Computed values

C4H2N10O7 (Pc) by HSE06+D3(BJ) => theoretical bandgap 3.20 eV
ordered Sc4.5Al1.5N (P-3m1), -1.5% biaxial strain in the (0001) plane by mBEEF => mean density of states in a window of roughly ±0.4 eV centred on E_F 0.757 states/eV per atom
C14H10N4 (P-1) by TASK (remark: doubtful) => hole effective mass m_h* harmonically averaged over directions 2.445 m_e
ordered Rb1.5K0.5SrPb (Pm) by PET-OMAD-S (machine-learned potential) => volume 51.2 Å3/atom